Task: estimate the rev-vdW-DF2 result for Ni(dmap) adsorbed on Al-terminated Ni2Al3(10-11) (dmap: 1-dimethylamino-2-propoxide).
Answer: shortest bond from adsorbate Ni to surface Al 2.36 Å, shortest bond from adsorbate O to surface Al 1.92 Å, longest C-C bond length within the adsorbate 1.53 Å, C-O bond length within the adsorbate 1.44 Å, Ni-N bond length within the adsorbate 2.04 Å and longest C-N bond length within the adsorbate 1.49 Å